Simulation summary

tetragonal ordered Si0.5Ge0.25Sn0.25 (P-4m2) (-0.8% uniaxial strain along [110]) was studied in GFN1-xTB (tight binding), where its elastic strain energy equals 0.318 meV atom⁻¹ and its axial stress under uniaxial loading (tensile positive) equals -0.478 GPa.

gamma-Ge3N4 (Fd-3m) (+1.5% uniaxial strain along [001]) was studied in PET-OMAD-S (machine-learned potential), where its elastic strain energy equals 1.902 meV atom⁻¹ and its axial stress under uniaxial loading (tensile positive) equals 4.064 GPa.

orthorhombic C4NbTa2V (Pmm2) (-2.25% uniaxial strain along [100], other dimensions held) was studied in r²SCAN, where its elastic strain energy equals 10.77 meV atom⁻¹ and its axial stress under uniaxial loading (tensile positive) equals -14.10 GPa.

ZrO2 (Pca21) (-1% biaxial strain in the (100) plane) was studied in PET-OMat-S (machine-learned potential), where its elastic strain energy equals 2.946 meV atom⁻¹ and its mean in-plane stress σ∥ (positive = tensile) equals -4.046 GPa.

Within SevenNet-0 (machine-learned potential), an isolated sheet of ReS4W (+1% uniaxial strain in its plane, at right angles to a shortest lattice vector) is found to have an elastic strain energy of 0.633 meV atom⁻¹ and a uniaxial stress as force per unit width (positive for tension) of 0.677 N/m.

Within LDA, orthorhombic OS3Ti2 (Amm2) (-0.8% uniaxial strain along [010]) (remark: doubtful: it includes the strain energy of another functional's geometry) is found to have an elastic strain energy of -0.704 meV atom⁻¹.

monoclinic ordered InP0.6Sb0.4 (Cm) (+3.6% biaxial strain in the (001) plane, other dimensions held) was studied in r²SCAN+rVV10, where its elastic strain energy equals 28.75 meV atom⁻¹ and its mean in-plane stress σ∥ (positive = tensile) equals 4.105 GPa.

rhombohedral GaPSZn (R3m) (-1% biaxial strain in the (0001) plane) was studied in SevenNet-l3i5 (machine-learned potential), where its elastic strain energy equals 1.796 meV atom⁻¹ and its mean in-plane stress σ∥ (positive = tensile) equals -1.418 GPa.

Within PBE+D3, trigonal Bi6Se5Te (P3m1) (-1.5% biaxial strain in the (0001) plane) is found to have an elastic strain energy of 3.354 meV atom⁻¹ and a mean in-plane stress σ∥ (positive = tensile) of -1.172 GPa.

Within PET-OMat-S (machine-learned potential), Na2PdC2 (P-3m1) (+1.2% biaxial strain in the (0001) plane) is found to have an elastic strain energy of 1.094 meV atom⁻¹ and a mean in-plane stress σ∥ (positive = tensile) of 0.752 GPa.

An isolated sheet of ordered Sb2Se1.5Te1.5 (+2.25% uniaxial strain along a shortest lattice vector, other dimensions held) was studied in GGA-PBE, where its elastic strain energy equals 2.949 meV atom⁻¹ and its uniaxial stress as force per unit width (positive for tension) equals 1.381 N/m.

trigonal ordered W0.5Mo0.5S2 (P-3m1) (+1.5% biaxial strain in the (0001) plane, other dimensions held) was studied in GFN1-xTB (tight binding), where its elastic strain energy equals 5.163 meV atom⁻¹ and its mean in-plane stress σ∥ (positive = tensile) equals 3.092 GPa.

Within MACE-MPA-0 (machine-learned potential), monoclinic ordered Ga0.5Al0.5Sb0.25As0.75 (Cm) (+0.75% biaxial strain in the (010) plane) is found to have an elastic strain energy of 1.062 meV atom⁻¹ and a mean in-plane stress σ∥ (positive = tensile) of 0.906 GPa.

Within PET-OMat-S (machine-learned potential), monoclinic C4CrTi2Zr (C2/m) (+0.5% biaxial strain in the (001) plane) is found to have an elastic strain energy of 0.751 meV atom⁻¹ and a mean in-plane stress σ∥ (positive = tensile) of 2.296 GPa.

ZnGaAlO4 (Imma) (+0.5% biaxial strain in the (001) plane) was studied in PET-OMAD-S (machine-learned potential), where its elastic strain energy equals 0.381 meV atom⁻¹ and its mean in-plane stress σ∥ (positive = tensile) equals 1.239 GPa.

Within AM05, rhombohedral CSi (R-3m) (-1.6% uniaxial strain along [11-20]) is found to have an elastic strain energy of 3.950 meV atom⁻¹ and an axial stress under uniaxial loading (tensile positive) of -7.250 GPa.

tetragonal ordered HgS0.5Te0.5 (P-4m2) (-0.5% biaxial strain in the (001) plane) was studied in GGA-PBEsol, where its elastic strain energy equals 0.194 meV atom⁻¹ and its mean in-plane stress σ∥ (positive = tensile) equals -0.209 GPa.

Within PET-OMat-S (machine-learned potential), W2MoO9 (Cmmm) (+2% biaxial strain in the (010) plane) is found to have an elastic strain energy of 16.62 meV atom⁻¹ and a mean in-plane stress σ∥ (positive = tensile) of 8.228 GPa.

Within GGA-PBEsol, rhombohedral Cl4Cs6O (R-3c) (-0.8% uniaxial strain along [11-20]) is found to have an elastic strain energy of 0.128 meV atom⁻¹ and an axial stress under uniaxial loading (tensile positive) of -0.139 GPa.

Within rVV10, monoclinic ordered Ge0.5Si0.5O2 (P21) (-1.5% biaxial strain in the (001) plane) (remark: doubtful: it includes the strain energy of another functional's geometry) is found to have an elastic strain energy of -1.279 meV atom⁻¹.

Within MACE-MPA-0 (machine-learned potential), orthorhombic CoMnNiPd (Pmm2) (+3% biaxial strain in the (001) plane) is found to have an elastic strain energy of 22.84 meV atom⁻¹ and a mean in-plane stress σ∥ (positive = tensile) of 8.999 GPa.

An isolated sheet of AlAsCuI (+1.2% biaxial strain in its plane) was studied in PET-OMat-S (machine-learned potential), where its elastic strain energy equals 1.810 meV atom⁻¹ and its average in-plane stress (tensile positive) equals 0.678 N/m.

Within SevenNet-l3i5 (machine-learned potential), orthorhombic MnO4Ru (Pmmm) (-2% biaxial strain in the (001) plane) is found to have an elastic strain energy of 14.19 meV atom⁻¹ and a mean in-plane stress σ∥ (positive = tensile) of -11.81 GPa.

Within GGA-PBE, orthorhombic ordered PbZr0.5Ti0.5O3 (Pmm2) (+1.12% shear strain between [100] and [001]) is found to have an elastic strain energy of -0.074 meV atom⁻¹ and a stress in shear of -0.036 GPa.

orthorhombic perovskite HfO3Sr (Pnma) (+3.6% biaxial strain in the (001) plane) was studied in PET-OMat-S (machine-learned potential), where its elastic strain energy equals 29.92 meV atom⁻¹ and its mean in-plane stress σ∥ (positive = tensile) equals 9.184 GPa.

Within PET-OMat-S (machine-learned potential), trigonal Co8NbTiW2 (P3m1) (+1.5% biaxial strain in the (11-20) plane) is found to have an elastic strain energy of 6.346 meV atom⁻¹ and a mean in-plane stress σ∥ (positive = tensile) of 5.321 GPa.

Within rigid-ion Morse (force field), CaZnFe4O8 (R3m) (-3% uniaxial strain along [1-100]) is found to have an elastic strain energy of 5.694 meV atom⁻¹ and an axial stress under uniaxial loading (tensile positive) of -5.400 GPa.

An isolated sheet of BN (+2.4% biaxial strain in its plane) was studied in GFN1-xTB (tight binding), where its elastic strain energy equals 33.40 meV atom⁻¹ and its average in-plane stress (tensile positive) equals 7.746 N/m.

Within MEAM (force field), rhombohedral NiPd (R-3m) (+1.5% biaxial strain in the (0001) plane) is found to have an elastic strain energy of 5.706 meV atom⁻¹ and a mean in-plane stress σ∥ (positive = tensile) of 4.419 GPa.

trigonal C2SiTa (P3m1) (+1% biaxial strain in the (10-10) plane, other dimensions held) was studied in SevenNet-l3i5 (machine-learned potential), where its elastic strain energy equals 3.204 meV atom⁻¹ and its mean in-plane stress σ∥ (positive = tensile) equals 4.050 GPa.

Within PET-OMat-S (machine-learned potential), trigonal AuCuSn2 (P-31m) (-1.2% uniaxial strain along [1-100]) is found to have an elastic strain energy of 0.828 meV atom⁻¹ and an axial stress under uniaxial loading (tensile positive) of -0.954 GPa.

Within r²SCAN, orthorhombic Ge2NiRu (Pmn21) (-3% biaxial strain in the (010) plane) is found to have an elastic strain energy of 19.79 meV atom⁻¹ and a mean in-plane stress σ∥ (positive = tensile) of -7.064 GPa.